| crystal | symmetry | theory | result | measured |
|---|---|---|---|---|
| Ba<sub>3</sub>Pt<sub>2</sub>Ga<sub>9</sub> | Immm, orthorhombic | r2SCAN meta-GGA | interband ε2 (0.5 eV) 52; interband ε2 (0.75 eV) 36; interband ε2 (1 eV) 31; interband ε2 (1.25 eV) 27; interband ε2 (1.5 eV) 27; interband ε2 (2 eV) 21 | - |
| Fe2TaS3 | P21/m | r2SCAN+rVV10 | plasma frequency 1.19 eV; rms Fermi velocity 2.03 ×10⁵ m/s; resistivity times mean free path 80.6 ×10⁻¹⁶ Ω m²; lowest plasma frequency 0.47 eV; highest plasma frequency 1.79 eV; resistivity times mean free path along best axis 41.0 ×10⁻¹⁶ Ω m² | - |
| La<sub>2</sub>PSe | R-3m, rhombohedral | r2SCAN+rVV10 | states at the Fermi level per eV per atom of its element (La 5d) 0.59; states at the Fermi level per eV per atom of its element (La 4f) 0.095; states at the Fermi level per eV per atom of its element (P 3p) 0.061; states at the Fermi level per eV per atom of its element (Se 4p) 0.062 | - |
| BaLaZnRuO<sub>6</sub> | I-4, tetragonal | r2SCAN meta-GGA | field gradient Vzz (Ru) -0.55 ×10²¹ V/m²; field gradient's asymmetry (Ru) 0.13; quadrupole coupling size (Ru) 6.09 MHz; highest NQR line (Ru) 1.82 MHz | - |
| Ba<sub>4</sub>Ag<sub>2</sub>O | P2<sub>1</sub>/m, monoclinic | HSE06 hybrid DFT | calculated band gap 0.00 eV | - |
| vanadium(III) oxyhydroxide (VO(OH)) | Pnma, orthorhombic | r2SCAN+U | energy above hull 0.0 meV/atom; density 3.96 g/cm³ | density 4 g/cm³ (montroseite) |
| TlIn<sub>2</sub>GaBr<sub>4</sub> | P2/m, monoclinic | r2SCAN+rVV10 | hole mass (at 11° from the normal to the bc plane) 0.33 m_e; hole mass (along b) 0.34 m_e; hole mass (at 11° from c) 0.35 m_e | - |
| BiHg<sub>4</sub>Se<sub>2</sub>Cl<sub>5</sub> | P2<sub>1</sub>/c, monoclinic | r2SCAN+rVV10 | formation energy -0.77 eV/atom | - |
| Y<sub>4</sub>RuAg<sub>3</sub> | P4/mmm, tetragonal | r2SCAN meta-GGA | mean Bader charge (Y) 1.57 e; mean Bader charge (Ru) -1.88 e; mean Bader charge (Ag) -1.46 e | - |
| Li<sub>2</sub>CuMgF<sub>6</sub> | P1, triclinic | r2SCAN meta-GGA | nearest neighbours (Li–F) 1.87 Å; nearest neighbours (Cu–F) 1.91 Å; nearest neighbours (Mg–F) 1.94 Å | - |
| PuZrF6 | R-3m | r2SCAN+U | energy above hull 162 meV/atom; density 4.18 g/cm³ | - |
| Ni5Zn2As | I4/mmm | r2SCAN meta-GGA | absorption of a small sphere in water (400 to 700 nm) 21 μm²/μm³; absorption of a small sphere in water (700 to 1350 nm) 3.7 μm²/μm³ | - |
| Ba2NdCu3O6 (barium neodymium copper oxide) | P4/mmm | r2SCAN+U | largest spin moment within a sphere without 4f moments 0.59 μB | - |
| RuZn<sub>3</sub> | Pm-3m, cubic | r2SCAN meta-GGA | electrons per atom (filled shells, Ru 4d) 8.1; band centre from the Fermi level (filled shells, Ru 4d) -2.10 eV; electrons per atom (filled shells, Zn 3d) 10; band centre from the Fermi level (filled shells, Zn 3d) -7.72 eV | - |
| CoSn3Te | P21 | r2SCAN+rVV10 | volume 24.3 Å³/atom | - |
| scandium orthotantalate (ScTaO<sub>4</sub>) | C2/c, monoclinic | HSE06 hybrid DFT | calculated band gap 5.44 eV | - |